DFT results

Cs2MnS2 [Ibam, no. 72] | r2SCAN | magnetization M 0.0 μB per atom
ordered Hf0.375Zr0.625N(01-12) surface [R-3m, no. 166] | r2SCAN | molecular H2 adsorption energy (DFT, r2SCAN) -0.19 eV
chalcopyrite AgInSe2 [I-42d], neutral Ag vacancy, Ag-rich | r2SCAN+rVV10 | defect formation energy 0.6 eV
ZrTa2AlC2(10-10) surface [P6_3/mmc, no. 194] | r2SCAN (remark: on (10−10), next to Ta) | energy barrier for H2O dissociation from the molecularly adsorbed state (r²SCAN) 0.37 eV | H2O dissociation TS energy (r2SCAN) -0.409 eV
Lu7Nb8VC16 [P-1, no. 2] | r2SCAN | mass density 9.39 g/cm^3 | energy relative to competing phases 32 meV per atom | crystal binding energy relative to isolated atoms 7.15 eV/atom | density of states at the Fermi level 0.22 per eV per atom
CrZr15O32 [P1] | r2SCAN (remark: the magnetic order is undecided) | magnetization M 0.0 μB per atom
Ba2NpMoO6 [I4/m, no. 87] | r2SCAN | volume per atom 15 A^3/atom
Ta2Al4C5 [R-3m, no. 166], boron interstitial | r2SCAN | binding energy Eb of one inserted B atom -0.44 eV | partial atomic volume of a single added B atom 3.0 Å^3 | B-induced change in net cell magnetic moment (one atom added) 0.00 μ_B
Nb3GaN [Cmcm, no. 63] | r2SCAN | magnetization M 0.0 μB per atom
BiCu4Al7O16 [P2/m, no. 10] | r2SCAN+U | volume per atom 10 A^3/atom
orthorhombic strontium hafnate [Pnma, no. 62] | r2SCAN+rVV10 | shear modulus 97 GPa | modulus of elasticity in tension 245 GPa [experimental value: shear modulus = 87.9 GPa (orthorhombic perovskite, ceramic, 298 K, 91% dense, ultrasonic pulse-echo), Young's modulus = 220 GPa (perovskite, polycrystal, 91% dense)]
InTeS2(01-15) surface [R-3m, no. 166] | r2SCAN+rVV10 | work function φ 5.1 eV
CaEu2Zn [P4/mmm, no. 123] | r2SCAN+rVV10 | volume per atom 33 A^3/atom
Cu2CdSiSe2S2 [C2, no. 5] | r2SCAN | ionisation energy of a hydrogen-like donor 21.9 meV | hydrogenic donor radius 31.9 Å | static permittivity εs in the screened Coulomb potential of a point charge 10.3
CaNb2Ir2(001) surface [I4/mmm, no. 139] | r2SCAN+rVV10 | surface energy γ 1.7 J/m²
Ir3S8 [R-3, no. 148] | r2SCAN | shear modulus 89 GPa | modulus of elasticity in tension 216 GPa
Ba3Nb2O7 [I4/mmm, no. 139] | r2SCAN+rVV10 | volume per atom 15 A^3/atom
CdZnSi2P4 [I-4] | r2SCAN | E_form -0.3 eV/atom
ordered Mg0.5Zn0.5Se0.5S0.5 [P3m1, no. 156], silicon-for-selenium substitution | the study of a defect (r2SCAN, against HSE06's band edges, with one trapped carrier's self-interaction removed) | ΔEf of the defect at midgap under optimal growth conditions for its formation 2.93 eV
ordered inverse spinel zinc orthotitanate(001) surface | r2SCAN+rVV10 | surface energy γ 1.3 J/m²
Pd5TlSb3 [Cmcm], (010) surface | r2SCAN | work function φ 4.5 eV
zinc-blende magnesium selenide | r2SCAN+rVV10 | splitting between the lowest and next conduction bands at the conduction band minimum 4.47 eV | smallest energy separation to the next band among states near the valence band maximum 0.00 eV | effective hole mass mh* along the direction of smallest mass 1.29 m0 | maximum eigenvalue of the hole effective-mass tensor 1.29 m0 | energy separation between the VBM and the opposite-spin valence band edge 0.00 eV | VB1–VB2 splitting at the VBM 0.00 eV
Ba7RhTi20O36 [P1, no. 1] | r2SCAN+U | E_form -3.0 eV/atom
ZnV2O6 [C2/m] | HSE06 (on a learned potential's structures, which DFT didn't relax again where its forces were small, with any size correction from that potential's own relaxations, and in HSE06's lattice) (remark: here with no correction for the supercell's size) | HSE06 diffusion barrier for interstitial copper along the most favourable path 0.355 eV
orthorhombic Y3Ge5 | r2SCAN, Reuss's bound at 300 K | r2SCAN Reuss-averaged bulk modulus at 300 K 74.3 GPa
β-iron(II) molybdate | r2SCAN+U | calculated Eg (direct) 1.80 eV
scheelite-type strontium tungstate | DD-RSH-CAM with spin-orbit coupling | calculated smallest vertical gap relative to the band gap Eg, both from DD-RSH-CAM 0.00 eV
Cu9Al4 [P-43m, no. 215] | r2SCAN | volume per atom 12 A^3/atom
hexagonal antiperovskite Ba3SbN | r2SCAN | magnetization M 0.0 μB per atom
Y3Ge4 [Cmcm, no. 63] | r2SCAN | mass density 5.96 g/cm^3 | energy relative to competing phases 1 meV per atom | crystal binding energy relative to isolated atoms 4.85 eV/atom | density of states at the Fermi level 0.28 per eV per atom
Zr3GeO8(001) surface [I-42m, no. 121] | RPBE | adsorption energy of atomic hydrogen at the GGA-RPBE level 0.26 eV
half-Heusler TaRhSn | r2SCAN+rVV10 | shear modulus 78 GPa | modulus of elasticity in tension 205 GPa